Task: estimate the HSE06 hybrid DFT result for titanium disulfide (space group P4<sub>2</sub>/mnm) (pressure: 6 GPa) (remark: without LO-TO splitting).
Answer: top optical phonon 446 cm-1

Task: estimate the GFN1-xTB (tight binding) result for SbGa<sub>3</sub>P<sub>3</sub>As (space group R3m) (remark: without LO-TO splitting).
Answer: top optical phonon 342 cm-1

Task: estimate the r2SCAN meta-GGA result for Mg<sub>6</sub>ZrS<sub>8</sub> (space group Fm-3m) (remark: without LO-TO splitting).
Answer: top optical phonon 362 cm-1

Task: estimate the PET-OMat-S (machine-learned potential) result for LuSc<sub>2</sub>In<sub>2</sub>N<sub>5</sub> (space group Imm2) (remark: without LO-TO splitting).
Answer: top optical phonon 577 cm-1

Q: What does DFT (PBEsol) give for K<sub>2</sub>ThSnS<sub>4</sub> (space group P2/m) (remark: without LO-TO splitting)?
A: The top optical phonon is 286 cm-1.

Q: What does r2SCAN meta-GGA give for Ti<sub>2</sub>CuAg<sub>3</sub> (space group P-6m2) (under biaxial strain of +1.5% in the (11-20) plane, other dimensions fixed) (remark: without LO-TO splitting)?
A: The top optical phonon is 203 cm-1.

Task: estimate the DFT (PBEsol) result for nickel nitride (space group P6<sub>3</sub>22) (+1.2% isotropic strain within the (10-10) plane) (remark: without LO-TO splitting).
Answer: top optical phonon 636 cm-1

Task: estimate the r2SCAN meta-GGA result for MnFeSn<sub>2</sub> (space group Fm-3m) (remark: without LO-TO splitting).
Answer: top optical phonon 148 cm-1